Simulation summary

formula & symmetry & theory & formation energy [eV/atom] \\
\hline
Ag$_{2}$SnSe$_{2}$S & #36 & r2SCAN+rVV10 & -0.27 \\
NbW$_{5}$ & #65 & r2SCAN & -0.04 \\
Tb$_{2}$OsAl$_{4}$Si$_{2}$ & #139 & r2SCAN & -0.66 \\
ZrNbC & #62 & r2SCAN & -0.61 \\